{"compound": "TlHF2", "space_group": "I4/mcm", "method": "DD-r2SCANH with spin-orbit coupling", "computed band gap [eV]": 6.0}
{"compound": "Sc2AsSe", "space_group": "P63/mmc", "method": "r²SCAN", "density ρ [g cm⁻³]": 4.91, "energy above the convex hull of competing phases [meV/atom]": -12, "crystal binding energy relative to isolated atoms [eV per atom]": 5.13, "DOS(EF) [per eV per atom]": 0.53}
{"compound": "rhombohedral Li₃SbTe₃", "space_group": "R3m, #160", "method": "r2SCAN with spin-orbit coupling", "r²SCAN spin-splitting energy ΔE at the CBM [meV]": 9, "single-axis spin fraction at the valence band edge in r²SCAN [%]": 50, "r2SCAN spin splitting at the valence band maximum [meV]": 7, "VBM k-linear spin-splitting strength (r2SCAN+SOC) [eV Å]": 0.25, "valence-band-edge valley splitting calculated with r²SCAN [meV]": 0.000}
{"compound": "tetragonal ScZrCd", "space_group": "I4mm, #107", "method": "r²SCAN", "line resistivity at 8 nm linewidth and 300 K (square cross-section, r2SCAN) [μΩ·cm]": 43.5}
{"compound": "monoclinic NaDyTi₂O₆", "space_group": "P2₁/m, #11", "method": "r²SCAN", "remark": "4f moments left out", "net magnetization [Bohr magnetons per atom]": 0.0}
{"compound": "orthorhombic Na₃H(OH)₂", "space_group": "Imm2, #44", "method": "r²SCAN", "computed Eg^dir [eV]": 4.68}
{"compound": "cubic LiHfCoSn", "space_group": "F4̄3m, #216", "method": "r2SCAN+rVV10", "highest hole effective mass in any crystal direction [m_0]": 1.25, "separation ΔE between the top valence band and the next lower band at the hole band edge [eV]": 0.00, "minimum CB to CB+1 separation ΔE_min around the CBM [eV]": 1.09, "minimum splitting between the top two valence bands near the VBM [eV]": 0.00, "electron Fermi surface complexity factor": 6.4}
{"compound": "cubic WIrGa", "space_group": "F4̄3m, #216", "method": "r2SCAN+rVV10", "net magnetization [Bohr magnetons per atom]": 0.0}
{"compound": "tetragonal thorium oxide selenide", "space_group": "P4/nmm, #129", "method": "r²SCAN", "density ρ [g cm⁻³]": 9.41, "energy above the convex hull of competing phases [meV/atom]": -98, "crystal binding energy relative to isolated atoms [eV per atom]": 6.98, "expt.": "density = 9.49 g/cm³ (PbFCl type, X-ray density, X-ray diffraction)"}
{"compound": "rhombohedral LiHfS₂", "space_group": "R3m, #160", "method": "PBEsol", "computed band gap [eV]": 0.0}
{"compound": "rhombohedral calcium imide", "space_group": "R3m, #160", "method": "PBEsol", "formation enthalpy [eV per atom]": -0.8}
{"compound": "monoclinic K₂CdSnS₄", "space_group": "Pc, #7", "method": "r²SCAN", "remark": "without LO-TO splitting", "ω_max(Γ) [1/cm]": 374}
{"compound": "orthorhombic ZnBr₃Cl", "space_group": "Pmma, #51", "method": "r2SCAN, of the electrons alone, at long wavelengths", "optical birefringence": 0.481, "real part of the refractive index": 1.946}
{"compound": "ScMo2", "space_group": "Fd-3m", "method": "r²SCAN", "net magnetization [Bohr magnetons per atom]": 0.0}
{"compound": "orthorhombic K₂SiSb₂", "space_group": "Ibam, #72", "method": "r2SCAN+rVV10", "atomic volume [Å^3/atom]": 35}
{"compound": "monoclinic Rb₂(IO₃)(NO₃)", "space_group": "Cm, #8", "method": "r²SCAN", "atomic volume [Å^3/atom]": 18}